Computed values

When Cs3Sn2Sb2Br (I4cm) is calculated with r²SCAN+rVV10, the Raman scattering efficiency of the strongest peak above 50 cm⁻¹ is 18991.4 10⁻⁹ per cm and steradian, the total Raman scattering efficiency above 50 cm⁻¹ (excluding LO modes) is 48288.6 10⁻⁹ per cm and steradian, the strongest-peak-to-total Raman area ratio A_peak/A_total is 39 % and the ω_max(Γ) without LO-TO splitting is 215 cm⁻¹.